tetragonal MnCoHfSi₂ [I4̄m2, #119] was studied in r²SCAN, where its density of states within about 0.2 eV of the Fermi energy equals 0.582 states/eV per atom, its isotropic shear modulus μ (Hill approximation) equals 92.47 GPa, its Hill-averaged Young's modulus equals 240.2 GPa, its elastic stiffness constant C11 equals 295.0 GPa, its elastic stiffness constant C12 equals 155.0 GPa and its elastic stiffness constant C13 equals 144.3 GPa.

cubic Ru₂FeAl [Fm3̄m, #225] ((110) in-plane biaxial strain of -1.6%) was studied in PBEsol+SOC (remark: not the ground state), where its density of states within about 0.2 eV of the Fermi energy equals 0.699 states/eV per atom, its highest spin magnetic moment among all atomic sites equals 2.557 Bohr magnetons and its maximum absolute site-resolved orbital moment m_orb equals 0.074 Bohr magnetons.

Within SOGGA, Zr4CrN5 [R-3m] is found to have a density of states within about 0.2 eV of the Fermi energy of 0.324 states/eV per atom, a spin polarisation in the vicinity of the Fermi level of -10.44 % and a highest spin magnetic moment among all atomic sites of 2.271 Bohr magnetons.

Within optB86b-vdW, cubic ScCo₂ [Fd3̄m, #227] is found to have a density of states within about 0.2 eV of the Fermi energy of 1.232 states/eV per atom, a spin polarisation in the vicinity of the Fermi level of -11.39 % and a highest spin magnetic moment among all atomic sites of 0.078 Bohr magnetons.

monoclinic NbTa₂W₅ [Pm, #6] was studied in GGA-PBEsol, where its density of states within about 0.2 eV of the Fermi energy equals 0.477 states/eV per atom.

VCu2Ge [I4/mmm] (-2% uniaxial strain along [110]) was studied in r²SCAN, where its density of states within about 0.2 eV of the Fermi energy equals 0.846 states/eV per atom, its mean carrier speed at the Fermi energy equals 3.361 10⁵ m/s, its energy difference ΔE with respect to the unstrained lattice equals 4.795 meV per atom and its uniaxial normal stress (compression negative) equals -5.849 GPa.

Within WC, hcp zinc [P6₃/mmc, #194] is found to have a density of states within about 0.2 eV of the Fermi energy of 0.182 states/eV per atom and a mean carrier speed at the Fermi energy of 14.59 10⁵ m/s.

orthorhombic FeCoPtMn₅ [Pmm2, #25] was studied in GGA-PBEsol (remark: doubtful), where its density of states within about 0.2 eV of the Fermi energy equals 0.783 states/eV per atom, its spin polarisation in the vicinity of the Fermi level equals -11.70 % and its highest spin magnetic moment among all atomic sites equals 2.631 Bohr magnetons.